Computed values

* RuLiF6 [P312]: r2SCAN meta-GGA (remark: without LO-TO splitting) maximum zone-center phonon frequency (no LO-TO splitting) 655 cm⁻¹